r²SCAN predicts that CaTh4(AsO4)6 (space group P1) has a volume of 15 Å³/atom.